- CsRbNaAs (P-3m1): r²SCAN+rVV10 EFG V_zz (Cs) -0.99 ×10²¹ V/m², η_Q(Cs) 0.00, Cs quadrupolar coupling magnitude 0.082 MHz, max. NQR freq. (Cs) 0.018 MHz, EFG V_zz (Rb) -1.42 ×10²¹ V/m², η_Q(Rb) 0.00
- K3Na3MnI8 (R-3m): r²SCAN+U+rVV10 EFG V_zz (K) -0.92 ×10²¹ V/m², η_Q(K) 0.35, K quadrupolar coupling magnitude 1.34 MHz, max. NQR freq. (K) 0.684 MHz, EFG V_zz (Na) 0.175 ×10²¹ V/m², η_Q(Na) 0.42
- Tl8SeI3Cl3 (R-3m): r²SCAN+rVV10 EFG V_zz (Cl) -1.49 ×10²¹ V/m², η_Q(Cl) 0.73, Cl quadrupolar coupling magnitude 2.95 MHz, max. NQR freq. (Cl) 1.60 MHz
- Y2MnScS6 (P21/c): r2SCAN meta-GGA EFG V_zz (Y) -6.29 ×10²¹ V/m², η_Q(Y) 0.42, EFG V_zz (Mn) -2.45 ×10²¹ V/m², η_Q(Mn) 0.42, Mn quadrupolar coupling magnitude 19.6 MHz, max. NQR freq. (Mn) 5.69 MHz
- Cs2P2S6 (Immm): r²SCAN+rVV10 EFG V_zz (Cs) 4.61 ×10²¹ V/m², η_Q(Cs) 0.56, Cs quadrupolar coupling magnitude 0.382 MHz, max. NQR freq. (Cs) 0.079 MHz, EFG V_zz (P) -5.07 ×10²¹ V/m², η_Q(P) 0.46
- Mg2FeCoGe2 (Ibam): r2SCAN meta-GGA EFG V_zz (Mg) -1.03 ×10²¹ V/m², η_Q(Mg) 0.30, Mg quadrupolar coupling magnitude 4.96 MHz, max. NQR freq. (Mg) 1.46 MHz, EFG V_zz (Fe) -1.60 ×10²¹ V/m², η_Q(Fe) 0.57
- La2MgAlTe5 (Cmc2_1): r²SCAN+rVV10 EFG V_zz (Mg) 0.28 ×10²¹ V/m², η_Q(Mg) 0.27, Mg quadrupolar coupling magnitude 1.33 MHz, max. NQR freq. (Mg) 0.393 MHz, EFG V_zz (Al) -0.83 ×10²¹ V/m², η_Q(Al) 0.55
- TlZnP3O9 (Pbcm): r2SCAN meta-GGA EFG V_zz (Tl) -12.5 ×10²¹ V/m², η_Q(Tl) 0.52, EFG V_zz (Zn) -2.44 ×10²¹ V/m², η_Q(Zn) 0.66, Zn quadrupolar coupling magnitude 7.18 MHz, max. NQR freq. (Zn) 2.01 MHz
- CaLa5Mg6 (Cmmm): r2SCAN meta-GGA EFG V_zz (Ca) -0.38 ×10²¹ V/m², η_Q(Ca) 0.75, Ca quadrupolar coupling magnitude 0.377 MHz, max. NQR freq. (Ca) 0.076 MHz
- Na2SbF5 (P2_12_12_1): r2SCAN meta-GGA EFG V_zz (Sb) -26.5 ×10²¹ V/m², η_Q(Sb) 0.22, Sb quadrupolar coupling magnitude 349 MHz, max. NQR freq. (Sb) 104 MHz
- MgFeO3 (R-3): r²SCAN+U EFG V_zz (O) 9.50 ×10²¹ V/m², η_Q(O) 0.43, O quadrupolar coupling magnitude 5.88 MHz, max. NQR freq. (O) 1.71 MHz
- CaHI2 (C2/m): r²SCAN+rVV10 EFG V_zz (Ca) 0.34 ×10²¹ V/m², η_Q(Ca) 0.11, Ca quadrupolar coupling magnitude 0.338 MHz, max. NQR freq. (Ca) 0.072 MHz, EFG V_zz (H) 3.24 ×10²¹ V/m², η_Q(H) 0.01
- FrSnSb (P6_3mc): r²SCAN+rVV10 EFG V_zz (Fr) -22.6 ×10²¹ V/m², η_Q(Fr) 0.00, EFG V_zz (Sn) -12.6 ×10²¹ V/m², η_Q(Sn) 0.00, EFG V_zz (Sb) -14.4 ×10²¹ V/m², η_Q(Sb) 0.00
- Na3Er2BiS6 (C2/m): r2SCAN meta-GGA EFG V_zz (Bi) -3.94 ×10²¹ V/m², η_Q(Bi) 0.25, Bi quadrupolar coupling magnitude 40.2 MHz, max. NQR freq. (Bi) 6.66 MHz
- Ti3GaCN (P-3m1): r2SCAN meta-GGA EFG V_zz (Ga) -15.1 ×10²¹ V/m², η_Q(Ga) 0.00, Ga quadrupolar coupling magnitude 62.3 MHz, max. NQR freq. (Ga) 31.2 MHz, EFG V_zz (C) 0.48 ×10²¹ V/m², η_Q(C) 0.00
- BaPdPuO6 (P-31c): r2SCAN meta-GGA EFG V_zz (Ba) -14.9 ×10²¹ V/m², η_Q(Ba) 0.14, Ba quadrupolar coupling magnitude 84.8 MHz, max. NQR freq. (Ba) 42.6 MHz, EFG V_zz (O) 11.5 ×10²¹ V/m², η_Q(O) 0.55